First-principles data

r²SCAN run on Li₃SbO₃ in R-3 finished: formation enthalpy = -1.85 eV per atom
r²SCANh run on TlBa2TaO6 in Fm-3m finished: formation enthalpy = -2.68 eV per atom
r²SCAN+U run on Ni₂F₅ in P-1 finished: formation enthalpy = -1.98 eV per atom
r²SCAN run on PbBa₂TeO₆ in R-3 finished: formation enthalpy = -2.11 eV per atom
r²SCAN run on Sn₃Ni₂La₁₂ in I4/mmm finished: formation enthalpy = -0.41 eV per atom
r²SCAN run on Bi₃In₄Hg₂ in R-3m finished: formation enthalpy = 0.03 eV per atom
r²SCAN run on BiNi₂Lu₅ in I4/mcm finished: formation enthalpy = -0.47 eV per atom
GGA-PBE run on cubic perovskite CoSrO₃ finished: formation enthalpy = -1.69 eV per atom